First-principles data

[HISS] interstitial hydrogen near the interface between HfSiO4 and Si(001), 0.2 Å into the amorphous HfSiO4 from interface 1, the upper (001) face of Si against HfSiO4, bonded to 1 Hf + 1 Si at charge +1, bonded to 1 Si at charge -1, Fermi level at the VBM of Si, against H2 molecules (remark: one site in one model; includes a wider rearrangement of the stack; not converged with the cell's size; not checked against measurements): ΔE_f, charge state +1 = -1.29 eV
[PBE0-D3(BJ)/SMD//B3LYP-D4] aqueous cleavage of the Si-O bond of SiF-O at a corner of the cube Si8O12, whose other corners bear H (a cluster model of SiO2) by F⁻, microsolvated by 3 extra waters, 1 mol/L etchant, associative route (remark: this method missed its lab check): Gibbs free energy barrier at 25 °C (largest rise from the reactants or any preceding minimum) = 71.4 kJ mol⁻¹, lg(k/s⁻¹) per bond from Eyring theory at 25 °C and c(etchant) = 1 mol/L = 0.3
[rev-vdW-DF2] Zr(CH3C(CH2)CH3)Cl3 adsorbed on Al-terminated D023-ZrAl3(110): shortest Zr–Al bond length between adsorbate and surface = 2.88 Å, shortest bond from adsorbate Zr to surface Zr = 2.99 Å, shortest C–Al bond length between adsorbate and surface = 2.09 Å, shortest Cl–Al bond length between adsorbate and surface = 2.41 Å, zirconium–carbon bond length in the adsorbate = 2.56 Å, zirconium–hydrogen bond length in the adsorbate = 2.24 Å
[HSE06 hybrid DFT] MgZnSe2 (P-4m2), H interstitial, alloy with ordered site occupancies (remark: a lower state may be missing): most positive stable charge state = 1 e, lowest stable charge state q = -1 e
[optB88-vdW//rev-vdW-DF2] CH3CHCHC* dissociation to CH2CHCHC* + H* over Si-terminated HfSi(210) (lattice constants b < c < a) (remark: not checked against measurements): ΔE_rxn (species adsorbed separately) = 0.31 eV
[r2SCAN meta-GGA] hexagonal La2O3 (P-3m1), vacancy on the La sublattice complexed with a substitutional N impurity at the O site, charge +1, at a 4-fold site of O, C1 symmetry, local vibrational mode: the 3rd highest of 3 (remark: its lab check passed, but had no case like this): harmonic vibrational wavenumber = 674 1/cm, harmonic wavenumber after ¹⁴N → ¹⁵N isotopic substitution at the defect N atom = 671 1/cm
[rev-vdW-DF2] SiH3 adsorbed on Si-terminated MnP-type RhSi(011) (axes b < a < c) precovered with 4.4 PF3 per nm², 1.58 nm² cell: shortest Si–Rh bond length between adsorbate and surface = 2.32 Å, shortest bond from adsorbate Si to surface Si = 2.64 Å, shortest H–Si bond length between adsorbate and surface = 1.69 Å, d_max(Si-H) within the adsorbate = 1.68 Å
[PBE0-D3(BJ)//ωB97X-D3(BJ)] gas-phase dissociative electron attachment e⁻ + Mg(OiPr)2 → Mg(OiPr) + OiPr⁻ (remark: not checked against measurements): 0 K thermochemical threshold energy = 2.19 eV
[PBEsol ΔSCF on r2SCAN+rVV10 geometries] clean Cu2O(111) slab, surface O atom (bonded to 2 Cu, and to Si of the adsorbate; level with the adsorbate-free surface's top heavy atom) beside reacted SiH2(NEt2)2 (split into C8H21N2Si (on Cu and O) and H (on Cu)), coverage = 0.81/nm2 (remark: its lab check passed, but had no case like this; another termination may be more stable; the surface is metastable, as it has a lower form; includes a rearrangement of the slab; other products may be lower): O 1s binding energy (referenced to the vacuum level of the adsorbate-free surface, calibrated to one measured line) = 536.43 eV, O 1s CLS relative to the substrate component = 0.43 eV
[rev-vdW-DF2] SiH4* → SiH3* + H* on the Si-terminated CoSi2(111) surface with 1.3 iPr-amd/nm² preadsorbed, 1.49 nm² cell, iPr-amd: N,N'-diisopropylacetamidinate (remark: not checked against measurements): ΔE_rxn (species adsorbed separately) = -0.83 eV
[ωB97M-V/C-PCM//B3LYP-D4 with no outer waters] reaction of [Ti(H2O)6]³⁺ with H3SiO4⁻ in water to give [Ti(H3SiO4)(H2O)5]²⁺ and H2O, ligand, in any protonation state: silicate (remark: the same calculation in ωB97M-V/SMD missed its lab check): log10 of the complex formation constant at 25 °C = 32.8
[r2SCAN+rVV10] hydroxylated α-Al2O3(0001), with 15.3 bridging OH per nm², gain peak (mostly the O-H stretch of OH bonded to two Al) in the infrared difference spectrum (after less before, reacting groups only, field normal to the surface, 20 cm-1 line width) of the step O-H* + RuCp2 → O-Ru(C5H5)* + CpH, 1.4 nm² cell (remark: not checked against measurements; the product may have lower forms): increase in infrared intensity per cell (equivalent single line of the same height) = 1.2 km/mol